Computed values

| Compound | Space group | Case | Theory | Result |
|---|---|---|---|---|
| W3NbSi8 | P4/mmm | - | PET-OMAD-S (machine-learned potential) | lowest optical phonon frequency at Γ (imaginary shown as negative) 82.31 1/cm |
| GdSnN | P4/nmm | - | optB86b-vdW+U | magnetic moment 2.21 μB/atom |
| TiAlO3 | R-3 | +1% equibiaxial strain in (0001), other strain components zero | DFT-PBEsol | density of electronic states g(E) within roughly 0.2 eV on either side of the Fermi level 0.400 states/eV per atom; spin polarization P close to the Fermi level 98.52 %; highest spin magnetic moment among all atomic sites 0.704 μB; E_strain 3.228 meV per atom; ⟨σ_∥⟩ (tension positive) 5.266 GPa |
| Cs3F2Br | P-3m1 | -3% biaxial strain in the (10-10) plane | PBEsol+D3 | E_strain 5.410 meV per atom; ⟨σ_∥⟩ (tension positive) -0.952 GPa |